First-principles data

r2SCAN gives In substituting for Si (5-fold site) in SrCuSi₃ [I4mm] (substitution level 1/27) a DOS near EF (about ±0.4 eV) of 0.208 states/eV per atom.
r2SCAN+D3(BJ) predicts that Bi substituting for Te in 1T-titanium ditelluride (substitution level 1/18) has a DOS near EF (about ±0.4 eV) of 0.464 states/eV per atom.
HSE12 gives Cu substituting for Mg in Sr₄Mg₃ [Cmmm] (substitution level 1/12) a DOS near EF (about ±0.4 eV) of 0.788 states/eV per atom.
WC gives Fe substituting for Ir in Zr3Ti2Ir3 [P63/mcm] (16.7% Fe) a DOS near EF (about ±0.4 eV) of 1.020 states/eV per atom.
r2SCAN+D3(BJ) predicts that Bi substituting for Ti (site 2 of 2) in TaTi₂SnSe₈ [P3m1] (16.7% Bi-doped) has a DOS near EF (about ±0.4 eV) of 0.313 states/eV per atom.
revTPSS predicts that Pd₆Se₇Cl [Pm] (large pair separation) has a DOS near EF (about ±0.4 eV) of 0.561 states/eV per atom.
v2-sregTM gives a neutral Ag vacancy in AgS₂ [Pa3̄] (calculated in a cell of 24 atoms) a DOS near EF (about ±0.4 eV) of 0.458 states/eV per atom.
PBEsol gives O substituting for C (site 4 of 6) in Ti₂Ta₂AlC₃ [P3m1] (4.17% O-doped) a DOS near EF (about ±0.4 eV) of 0.309 states/eV per atom.